{"formula": "La_Hf–V_O pair at the 180° domain wall lying in the (010) plane of the polar o-phase (Pca2₁) of Hf0.5Zr0.5O2", "case": "Pbca-like wall with tetragonal mode reversed and polar layers in registry, layered cation order along c, q = +1, defect pair at (0, 0, 0) and (-0.25, -0.25, 0.25) in the nonpolar parent cell, 3-fold coordinated O site, one pair per 53 Å² of wall, wall motion with O passing through the cation plane", "xc": "PBEsol on r²SCAN+rVV10 geometries", "remark": "not checked against measurements", "barrier to domain-wall motion in the defect-free reference, same wall area [eV]": 0.729}
{"formula": "Al_Hf–V_O pair at the 180° domain wall lying in the (010) plane of the polar o-phase (Pca2₁) of HfO2", "case": "with the tetragonal pattern reversed and the polar layers in register, which is locally Pbca, charge +1, defect at (0, 0, 0) and (0.25, -0.25, 0.25) of the non-polar parent's cell, 3-fold O site, one defect per 53 Å² of wall, wall moving with oxygen staying in its cation tetrahedron", "xc": "r²SCAN on r²SCAN+rVV10 geometries", "remark": "not checked against measurements", "barrier to domain-wall motion in the defect-free reference, same wall area [eV]": 2.063}